Simulation summary

We ran PBEsol on substitutional Pb on the Sb site ($\mathrm{Pb_{Sb}}$) (site 2 of 3) in La$_2$MnPd$_3$Sb$_4$ in C222 (1 out of 12) (remark: not the ground state) and found that its lattice constant a is 6.398 Å, its lattice constant b is 6.420 Å, its lattice constant c is 10.90 Å, its mean distance from the doped site to its 4 nearest neighbours is 2.765 Å and its change in volume per atom is 0.332 %. When a neutral Mo vacancy ($\mathrm{V_{Mo}}$) (next to 7 Ta and 1 W) in Ta$_5$WMo$_6$ in Immm (24-atom host supercell) is calculated with r2SCAN, the density of states within about 0.4 eV of the Fermi level is 0.721 states/eV per atom. We ran r2SCAN on the (001) surface of Ti$_2$MoGe$_6$ in C222 (thickness t = 6.7 Å) and found that its density of states within about 0.2 eV of the Fermi level is 0.854 states/eV per atom. When substitutional In on the Sn site ($\mathrm{In_{Sn}}$) in CrRh$_2$Sn in I4/mmm (1 out of 8) is calculated with r2SCAN, the density of states within about 0.4 eV of the Fermi level is 0.525 states/eV per atom, the spin polarisation near the Fermi level is 0.32 %, the net spin moment of the cell is 0.168 μB and the largest spin moment on one atom is 3.213 μB. When CaPtGe in P2$_1$3 is calculated with r²SCAN+D3(BJ)+SOC, the density of states within about 0.4 eV of the Fermi level is 0.269 states/eV per atom. When the (010) surface of ordered Ge$_{0.75}$Si$_{0.25}$C in Cm (thickness t = 9.8 Å) is calculated with LDA (remark: doubtful: it includes the strain energy of another functional's geometry), the surface energy is 1.10 J/m2. We ran PET-MAD-S 1.6 (machine-learned potential) on the (110) surface of Ba$_4$PoI$_4$ in C2/m (thickness t = 9.2 Å) and found that its surface energy is 0.37 J/m2. When a neutral In vacancy ($\mathrm{V_{In}}$) in BaInGe in P3m1 (pure-element reservoirs, 27-atom supercell) is calculated with r2SCAN, the defect formation energy is 1.12 eV. When the (11-20) surface of MgZn$_2$SSe$_2$ in P3m1 (thickness t = 8.0 Å) is calculated with PET-MAD-S 1.6 (machine-learned potential), the surface energy is 0.45 J/m2. We ran optB88-vdW on a neutral H interstitial in Ba2SrAg6 in P-31m (27-atom cell, from the pure elements) (remark: doubtful: it includes the strain energy of another functional's geometry) and found that its defect formation energy is -0.07 eV. We ran EV93 on a two-dimensional crystal of SbSeCl in P2$_1$/m (2 monolayers) and found that its computed smallest direct gap is 1.502 eV. We ran r2SCAN on SnGeSi in P-3m1 and found that its density of states within about 0.4 eV of the Fermi level is 0.204 states/eV per atom. When substitutional In on the Sn site ($\mathrm{In_{Sn}}$) in NiSnF$_6$ in R-3 (1 out of 4) is calculated with DD-r²SCANH, the computed widest gap near the Fermi level is 5.922 eV, the computed gap between filled and empty levels is 0.000 eV, the net spin moment of the cell is 9 μB and the largest spin moment on one atom is 2.070 μB. We ran HSE06 on Si substituting for Al (14-fold site) in NpFe4Al8 in I4/mmm (6.25% Si) and found that its density of states within about 0.4 eV of the Fermi level is 0.350 states/eV per atom, its spin polarisation near the Fermi level is -24.52 %, its net spin moment of the cell is 26.75 μB and its largest spin moment on one atom is 3.541 μB. We ran MEAM (force field) on PdNi$_5$ in P-62m and found that its bulk modulus is 186 GPa. When Hf6PdAs2 in P31m is calculated with r²SCAN+SOC, the density of states within about 0.4 eV of the Fermi level is 0.560 states/eV per atom. We ran HSE06 on the (100) surface of Pd5Au4Ag2 in P-1 (9.5 Å film) and found that its computed band gap is 0.00 eV. We ran MS0 on ordered Hf$_{0.5}$Zr$_{0.5}$Ga in C2 and found that its density of states within about 0.4 eV of the Fermi level is 0.573 states/eV per atom. We ran PBEsol on neutral B at an interstitial site ($\mathrm{B_{i}}$) in Mn$_3$Fe$_3$Ge$_2$ in P-6m2 (24-atom host supercell) and found that its density of states within about 0.4 eV of the Fermi level is 1.024 states/eV per atom, its spin polarisation near the Fermi level is -2.44 %, its net spin moment of the cell is 27.19 μB and its largest spin moment on one atom is 1.729 μB. When A15 niobium stannide in Pm-3n is calculated with r²SCAN+rVV10, the density of states within about 0.4 eV of the Fermi level is 1.086 states/eV per atom. We ran r2SCAN on the (11-20) surface of V4AuC2S in P-6m2 (6.0 Å film) and found that its density of states within about 0.2 eV of the Fermi level is 0.756 states/eV per atom. We ran r²SCAN+SOC on the (100) surface of Nb$_5$Bi in Cmmm (thickness t = 9.2 Å) (remark: doubtful: it includes the strain energy of another functional's geometry) and found that its surface energy is 1.79 J/m2. When CdZn$_2$HgTe$_4$ in I-4 is calculated with TASK, the computed band gap is 1.63 eV. We ran r2SCAN on the (0001) surface of NbAu$_4$ in R-3m (thickness t = 11.9 Å) and found that its surface energy is 0.67 J/m2. We ran MACE-MPA-0+D3(BJ) (machine-learned potential) on the (010) surface of K$_2$HgTe$_2$ in C2/m (thickness t = 10.6 Å) and found that its surface energy is 0.25 J/m2. When neutral Cu on the Sn site ($\mathrm{Cu_{Sn}}$) (site 2 of 5) in AuCu$_5$Sn$_5$Bi in P1 (24-atom host supercell) is calculated with r2SCAN, the density of states within about 0.4 eV of the Fermi level is 0.345 states/eV per atom. When SrSiF in C2/m is calculated with PBEsol (remark: doubtful), the mean electron mass is 0.29 m_e. When substitutional Au on the Ti site ($\mathrm{Au_{Ti}}$) in TiS (titanium(II) sulfide) in P-6m2 (1 out of 18) is calculated with r2SCAN, the density of states within about 0.4 eV of the Fermi level is 0.377 states/eV per atom. We ran SCAN+rVV10 on the (010) surface of HfNb2Sn in P21/m (3.6 Å film) and found that its work function is 3.73 eV. We ran r²SCAN+rVV10 on the (110) surface of ScHfCoZn in P4mm (9.0 Å film) and found that its work function is 4.06 eV. When Ni3PtSi4 in Pm is calculated with r2SCAN, the mean distance from Ni to its 10 nearest neighbours is 2.511 Å and the mean distance from Pt to its 10 nearest neighbours is 2.574 Å. We ran PET-OMat-S (machine-learned potential) on Ni$_4$ZnAl in C2/m and found that its bulk modulus is 167 GPa.